DFT results

formula  space group  case  functional  calculated energy band gap [eV]
GaAl<sub>3</sub>B<sub>2</sub>N<sub>6</sub>  P3m1, #156  under 10 GPa pressure  GW (G0W0 from PBE)  5.1
C<sub>22</sub>H<sub>12</sub>N<sub>2</sub>O<sub>2</sub>S  P-1, #2  under 1 GPa pressure  HSE06+D3(BJ)  1.4